diamond (C), Vac_C-Al_C associate, charge -2, spin 1/2, about C2h symmetry, nucleus: C with 3 C at 1.50 to 1.52 Å and 1 Al at 2.02 Å, with the most spin, mean of 4 alike; PBEsol on HSE06 geometries (remark: not a gapped ground state in this method); isotropic ¹³C hyperfine coupling constant: 55.8 MHz; b(¹³C) (where A∥ = a + 2b): 16.5 MHz; site spin magnetisation (Voronoi-cell integration): 0.147 electrons
4H-SiC (P63mc), S on C's site next to a vacancy of C, 4H polytype, charge +1, spin 1/2, on the hexagonal site of C and the quasi-cubic site of C, about Cs symmetry, nucleus: C with 4 Si at 1.87 to 1.90 Å, 1.88 Å from the atom with the most spin, mean of 2 alike; hybrid DFT (HSE06); isotropic ¹³C hyperfine coupling constant: 24.5 MHz; b(¹³C) (where A∥ = a + 2b): 7.34 MHz; site spin magnetisation (Voronoi-cell integration): 0.069 electrons; site-projected net spin of s character (PAW sphere): 0.005 electrons; l = 1 component of the spin population in the atom's PAW sphere: 0.038 electrons